Computed values

r2SCAN run on NbMn3Ga2C2 (P3m1) finished: magnetic moment per atom = 0.0 μB per atom